Calculated properties

According to MGGAC, Ni$_{6}$In$_{2}$SnSb (space group #25) has a DOS within ~0.2 eV of E$_{F}$ of 0.577 states/eV per atom.
According to TM, Mo$_{2}$NbTe$_{6}$ (space group #12) (using the Mo$_{2}$VTe$_{6}$ cell parameters) has a DOS within ~0.2 eV of E$_{F}$ of 0.621 states/eV per atom, a degree of spin polarisation around E$_{F}$ of 19.31 % and a largest on-site spin moment of 0.194 μ_B.
According to r²SCAN+SOC, Pd$_{2}$Cd (space group #12) has a DOS within ~0.2 eV of E$_{F}$ of 0.353 states/eV per atom.
According to DFT-PBEsol, Ba$_{5}$Mg (space group #12) has a DOS within ~0.2 eV of E$_{F}$ of 1.506 states/eV per atom, a Hill shear modulus of 6.81 GPa, a Young's modulus (Voigt–Reuss–Hill average) of 16.54 GPa, a Voigt-Reuss-Hill Poisson ratio ν$_{VRH}$ of 0.214, a speed of sound (longitudinal, polycrystalline) of 2.213 km/s and a transverse elastic wave velocity in the polycrystal of 1.335 km/s.
According to DFT-PBEsol, CuAuNiSn2 (space group P3m1) (on the lattice of CuAuAgSn2) has a DOS within ~0.2 eV of E$_{F}$ of 0.405 states/eV per atom.
According to DFT-HSE06, BaMgIn$_{3}$ (space group #119) (pressurized to 3 GPa) has a DOS within ~0.2 eV of E$_{F}$ of 0.242 states/eV per atom.
At the DFT-r2SCAN level, A15 V3Sn (space group Pm-3n) (-1.5% biaxial strain in the (111) plane, other dimensions held) (remark: doubtful: the average over energy may be far from the value at the Fermi level itself, and can even change the other way) shows a DOS within ~0.2 eV of E$_{F}$ of 1.406 states/eV per atom.
At the DFT-PBEsol level, Hf$_{2}$GaC (space group #160) (pressurized to 6 GPa) (remark: doubtful: the average over energy may be far from the value at the Fermi level itself, and can even change the other way) shows a DOS within ~0.2 eV of E$_{F}$ of 0.279 states/eV per atom.